compound, space group, system, theory, remark, result
gas-phase reaction RhCl3 + NH3 → RhCl2(NH2) + HCl, -, -, ωB97M(2)//PBE0-D3(BJ), not checked against measurements; a ground state's spin is unsure, ΔrH(298 K) -0.8 kJ mol⁻¹
low-density a-InGaZnO₄ model with ρ = 5.24 g·cm⁻³, -, "O atom (neighbours Ga at 1.87 Å (which has 4 O), In at 2.03 Å (5 O), In at 2.19 Å (5 O); 2.39 Å from the defect) at an O vacancy (charge +2; the missing O was bonded to 1 In and 2 Zn; nearest metals Zn at 2.2 Å, In at 2.4 Å, Zn at 3.0 Å, Ga at 3.1 Å and Ga at 3.2 Å)", r²SCAN, "not checked against measurements; a learned potential made the glass; without the cell's charged background, about 0.2 eV higher per unit of positive charge; with the core hole its sign may differ", O 1s XPS binding energy shift (initial-state approximation) referenced to the mean of all O sites in the defect-free film 0.90 eV; initial-state chemical shift of the O 1s XPS binding energy from the same atom's defect-free value 1.02 eV
transition state in the aqueous cleavage of the Si-H bond of SiH(SiH3)2-H (a cluster model of silicon) by HCl, -, "3 further explicit waters, etchant at 1 mol/L, its parts already together, direct path with no adduct; at this point: Si-Cl forms, Si-H breaks and 2 H transfers", B3LYP-D4/C-PCM, -, "Si(central)–H(leaving) bond length 1.720 Å; abs(ν_imag) 721 1/cm; bond-forming Si–Cl distance 2.445 Å; ∠(forming bond, bond to LG) 178 degrees"
α-quartz silica, P3₂21, "C incorporated on the O sublattice next to C incorporated on the O sublattice (C_O–C_O), charge +1, spin 1/2, about C1 symmetry, nucleus: C with 1 C at 1.30 Å and 2 Si at 1.87 Å, part of the defect and with the most spin", r2SCAN on HSE06 geometries, this charge is never the stable one; in a test radical the isotropic part was over 25% off the all-electron value, "carbon-13 contact hyperfine coupling 24.4 MHz; dipolar part of the ¹³C hyperfine interaction, (A∥ − A_iso)/2 35.1 MHz"
Ru₂Al₃, I4/mmm, "one F atom captured by the Ru monovacancy, F coordinated by 5 Al, vacancy formation energy included, F from HF releasing H₂, removed Ru referenced to elemental Ru", RPBE on rescaled r2SCAN geometries, not checked against measurements, solution energy without ZPE correction 2.17 eV; solution energy including r2SCAN zero-point energy 2.11 eV
rock-salt AlN co-doped with 16.7 at.% Ca and 16.7 at.% Si (cation basis), -, "zero pressure, one Al₃₂Ca₈Si₈N₄₈ SQS", r2SCAN+rVV10, not checked against measurements, lattice constant a 4.249 Å
the gas-phase dissociation WHF → WF + H, -, -, PBE0-D3(BJ)//ωB97X-D3(BJ), not checked against measurements, BDE(0 K) 2.99 eV
gas-phase reaction TiH(OMe)3 → TiH(OMe)2 + OMe, -, -, a collision-limit estimate on ωB97M(2)//PBE0-D3(BJ), not checked against measurements, log₁₀ of the upper-bound high-pressure-limit rate coefficient in s⁻¹ at 200 °C -27.8; log₁₀ of the upper-bound high-pressure-limit rate coefficient in s⁻¹ at 300 °C -19.5; log₁₀ of the upper-bound high-pressure-limit rate coefficient in s⁻¹ at 400 °C -13.7